DFT results

Formula; System; Functional; Remark; Result
threefold-coordinated Ga atom with one dangling bond and three N neighbours, near the interface between Al₂SiO₅ and GaN(0001); 0.9 Å into the GaN from interface 1, the Ga face, (0001), of GaN against Al2SiO5, total charge +1, reaction: Ga-H + H on an anion → bare Ga + H2; HISS; "one path at one site in one model; the reactants have a lower arrangement; not checked against measurements"; energy of the initial structure minus the summed energies of a lone neutral dangling bond, a gas-phase H₂ molecule and a hole at the GaN VB maximum -2.92 eV
an N dangling bond (backed by two Si) near the interface of Si3N4 on the polar faces of GaN; 1.8 Å into the amorphous Si3N4 from interface 2, the N face, (000-1), of GaN against Si3N4, total charge +1, reaction: among the atoms of N-H + H on an anion, a step that breaks N-H, N-Si and N-H and forms N-H, N-Si and N-H; HSE06; "one path at one site in one model; not checked against measurements"; "energy of the initial structure minus the summed energies of a lone neutral dangling bond, a gas-phase H₂ molecule and a hole at the GaN VB maximum -4.84 eV; energy of the final state with respect to the bare neutral dangling bond, a free H₂ molecule and a hole at the GaN valence band maximum -5.77 eV"
N dangling bond bonded to three Ga in the Al₂O₃/GaN(0001) interfacial region; 1.0 Å into the GaN from interface 2, the N face, (000-1), of GaN against Al2O3, total charge +1, reaction: among the atoms of N-H + H on an anion, a step that breaks N-H, O-H, Al-O, Al-O and Al-O and forms N-H, O-Al and O-H; r²SCAN; "one path at one site in one model; the reactants have a lower arrangement; not checked against measurements"; energy of the initial structure minus the summed energies of a lone neutral dangling bond, a gas-phase H₂ molecule and a hole at the GaN VB maximum -2.72 eV